Simulation summary

Formula, Space group, System, Functional, Theoretical shear strength [GPa], Critical shear strain γc at peak stress [%]
tetragonal Cd2MnTe3, "I-4m2, tetragonal", "plane: (1 0 3), along: 0 1 0", r2SCAN, 2.1, 35